First-principles data

Si2N2O [Cmc21], Sc on Si's site, charge 0, spin 1/2, about C1 symmetry, nucleus: Sc with 1 O at 1.87 Å and 4 N at 1.98 to 2.86 Å, part of the defect, 2.19 Å from the atom with the most spin by HSE (remark: transition-metal guests' couplings missed their lab check) => isotropic ⁴⁵Sc hyperfine coupling a -22.2 MHz, axial ⁴⁵Sc hyperfine coupling b (A∥ = a + 2b) -0.66 MHz
baddeleyite-type hafnium oxide, Nb substituting for Hf adjacent to Sc substituting for Hf, charge -1, spin 1/2, about C1 symmetry, nucleus: Sc with 7 O at 2.06 to 2.31 Å, part of the defect, 3.85 Å from the atom with the most spin by DD-PBE0 on HSE06 geometries (remark: transition-metal guests' couplings missed their lab check) => isotropic ⁴⁵Sc hyperfine coupling a 3.76 MHz, axial ⁴⁵Sc hyperfine coupling b (A∥ = a + 2b) 0.76 MHz
wurtzite gallium nitride [No. 186], Sc substituting for Ga adjacent to Zn substituting for Ga, charge 0, spin 1/2, about Cs symmetry, nucleus: Sc with 4 N at 2.06 Å, part of the defect, 5.05 Å from the atom with the most spin by HSE (remark: transition-metal guests' couplings missed their lab check) => isotropic ⁴⁵Sc hyperfine coupling a 11.4 MHz, axial ⁴⁵Sc hyperfine coupling b (A∥ = a + 2b) 2.74 MHz
3C-SiC [F-43m], Sc on Si's site, 3C polytype, charge 0, spin 1/2, about C3v symmetry, nucleus: Sc with 4 C at 2.10 to 2.17 Å, part of the defect, 2.17 Å from the atom with the most spin by HSE (remark: transition-metal guests' couplings missed their lab check) => isotropic ⁴⁵Sc hyperfine coupling a 47.2 MHz, axial ⁴⁵Sc hyperfine coupling b (A∥ = a + 2b) 32.3 MHz
ordered Hf₀.₅Zr₀.₅O₂ [No. 7], C substituting for O adjacent to Sc substituting for Hf, polar orthorhombic phase, Hf and Zr in alternate (001) planes, charge +2, spin 1/2, on the O site with 1 Hf and 2 Zr at a mean 2.11 Å, about C1 symmetry, nucleus: Sc with 6 O at 2.04 to 2.17 Å and 1 C at 2.26 Å, part of the defect, 2.26 Å from the atom with the most spin by DD-PBE0 on HSE06 geometries (remark: transition-metal guests' couplings missed their lab check) => isotropic ⁴⁵Sc hyperfine coupling a 10.0 MHz, axial ⁴⁵Sc hyperfine coupling b (A∥ = a + 2b) 13.3 MHz